Calculated properties

formula & case & functional & remark & stable charge with the Fermi level at the VBM of GaN [e] & stable charge with the Fermi level at the CBM of GaN [e] \\
\hline
O vacancy with added NH near the interface of Al2SiO5 on GaN(0001) & 0.8 Å into the amorphous Al2SiO5 from interface 1, the Ga face, (0001), of GaN against Al2SiO5 & DFT-HSE06 & one site in one model; shallow levels aren't counted & 2 & 0.00 \\
vacancy on the Ga site near the interface of SiO$_{2}$ on both polar surfaces of GaN & 5.9 Å into the GaN from interface 1, the Ga face, (0001), of GaN against SiO2, at a site bonded to 4 N & DFT-HSE06 & one site in one model; shallow levels aren't counted; the defect moves or rebonds away from this site & 4 & -3 \\
N_O near the Al$_{2}$O$_{3}$/GaN(0001) interface & 4.7 Å into the amorphous Al2O3 from interface 1, the Ga face, (0001), of GaN against Al2O3, at a site bonded to 3 Al & HISS & one site in one model; shallow levels aren't counted & 1 & -1 \\
dangling bond on a Ga atom bonded to three N, with H added, near the interface of Si$_{3}$N$_{4}$ on the polar orientations of GaN & 0.6 Å into the GaN from interface 1, the Ga face, (0001), of GaN against Si3N4 & HISS & one site in one model; shallow levels aren't counted; a lower structure may be missing; the passivant doesn't stay bonded at the defect; a form with H as a separate proton is probably lower; the defect moves or rebonds away from this site & 0.00 & -2 \\
interstitial O atom near the interface of HfO$_{2}$ with GaN(0001) & 3.5 Å into the amorphous HfO2 from interface 1, the Ga face, (0001), of GaN against HfO2, bonded to 3 Hf + 1 O at charge 0, bonded to 4 Hf at charge -2 & HISS & one site in one model; shallow levels aren't counted; includes a wider rearrangement of the stack & 0.00 & -2 \\